Crystal  Space group  System  Method  Remark  Result
strontium gallium sulfide (Sr2Ga2S5)  Pbca  -  HSE06 hybrid DFT  -  theoretical band gap 3.72 eV
palladium gallium germanide (Pd5Ga2Ge)  Pbam  -  r2SCAN, for the best-conducting or the mean polarisation  above a zero of ε1 at 3.44 eV that is too damped to count  energy of the lowest plasmon for the best-conducting or the mean polarisation 17.52 eV
cadmium zinc sulfide (Cd3ZnS4)  P-43m  carriers: holes  PBEsol, with the gap widened to HSE06's  -  electronic permittivity with the gap widened to HSE06's 5.3; static permittivity with the gap widened to HSE06's 9.0
barium palladium antimonide (Ba3Pd4Sb4)  C2/m  -  Ziman's formula (on r2SCAN's electron-phonon coupling, with PBEsol's spin-orbit correction)  -  rise of the phonon-limited resistivity with temperature at 300 K in r2SCAN, with any correction for spin-orbit coupling 0.343 % per K
lanthanum iron oxide (La3FeO6)  Cmc2_1  -  r2SCAN+U+rVV10  -  shear modulus 47 GPa; Young's modulus 126 GPa
Mg14ZnVO16  P4/mmm  -  r2SCAN+U  -  bulk modulus 170 GPa
strontium gallium oxide (Sr3Ga4O9)  P-1  -  HSE06 hybrid DFT  -  energy of formation -2.41 eV per atom
MgIr3  P63/mmc  -  r2SCAN meta-GGA  -  net moment 0.00 μB per atom
β-GaSe  P63/mmc  -  derived from AMSET without the carriers' screening of phonons (r2SCAN's bands fitted to HSE06's, with spin-orbit coupling), and from the phonons' Boltzmann equation (r2SCAN+rVV10)  -  peak figure of merit with electrons at 600 K for the lattice scaled from 300 K 0.283
bismuth tin telluride (Bi2Sn3Te6)  R-3m  (0001) slab  r2SCAN+rVV10  -  ionization potential 4.84 eV
Bi2GeSe4  R3m  -  r2SCAN+rVV10  -  net moment 0.00 μB per atom
Sc3O6B  Cm  -  r2SCAN meta-GGA  -  density 3.58 g/cm³; energy above competing phases 89 meV/atom; cohesive energy 7.01 eV/atom
KBe4P3  P4/mmm  -  ensemble Monte Carlo (on r2SCAN's valleys corrected by HSE06)  -  fall of the electrons' velocity between the field of its maximum and twice that field 8 %; maximum drift velocity of electrons 1.55 10⁷ cm/s; field at which electrons reach 90% of their maximum velocity 170 kV/cm; electron mobility along the field by Monte Carlo 180 cm²/(V s); mean energy of electrons at 100 kV/cm 0.075 eV; mean velocity of electrons over their first 50 nm at 100 kV/cm 1.05 10⁷ cm/s
CsPt2S3  R-3m  -  r2SCAN meta-GGA  -  static permittivity 9.9
thallium cadmium tin sulfide (Tl2CdSnS4)  I-42m  -  r2SCAN+rVV10  -  static permittivity 26.8
magnesium hafnate  R3c  temperature: 300, mass of: Mg, mass: 97.0  Boltzmann equation in r2SCAN, with Mg's mass set to 97  -  mean lattice thermal conductivity at 300 K by the Boltzmann equation in r2SCAN, with one element's mass changed 10.56 W/(m K); lattice thermal conductivity in its best direction at 300 K by the Boltzmann equation in r2SCAN, with one element's mass changed 11.41 W/(m K); lattice thermal conductivity in its worst direction at 300 K by the Boltzmann equation in r2SCAN, with one element's mass changed 10.13 W/(m K); ratio of the best direction's lattice thermal conductivity to the worst's at 300 K by the Boltzmann equation in r2SCAN, with one element's mass changed 1.13; mean lattice thermal conductivity with one isotope of each element at 300 K by the Boltzmann equation in r2SCAN, with one element's mass changed 10.70 W/(m K); mean width of the phonons, as a share of their frequency, at 300 K by the Boltzmann equation in r2SCAN, with one element's mass changed 1.96 %
zirconium niobium nitride (ZrNbN2)  P4/mmm  -  r2SCAN meta-GGA  -  ratio of the second-greatest to the greatest of the three principal plasma energies 1; share of sunlight that a flat surface absorbs 15 %; transmittance of daylight through a film 10 nm thick 48 %; plasmonic quality −ε1/ε2 at 633 nm 3.35; reflectance at 633 nm 88 %; contrast of the reflectance between polarisations at 633 nm 8 points
scandium molybdenum germanide (ScMoGe)  P-62m  -  r2SCAN meta-GGA  -  shear modulus 72 GPa; Young's modulus 184 GPa
Na2GeSe3  P2_1/c  -  r2SCAN meta-GGA  -  lattice thermal conductivity in its best direction at 300 K by the Boltzmann equation in r2SCAN 0.72 W/(m K)
copper zirconium sulfide (CuZr4S8)  F-43m  (100) slab  r2SCAN meta-GGA  -  surface energy 0.49 J/m²
Mn-Fe-Ga compound MnFeGa  Pnma  (100) slab  r2SCAN meta-GGA  -  work function 4.10 eV
CsLiZnO2  I-4m2  -  r2SCAN+rVV10  -  net moment 0.00 μB per atom
indium molybdenum oxide (In6MoO12)  R-3  -  HSE06 hybrid DFT  -  volume 12.2 Å³ per atom
potassium scandium sulfide (KScS2)  R-3m  (10-17) slab  r2SCAN+rVV10  -  surface energy 0.60 J/m²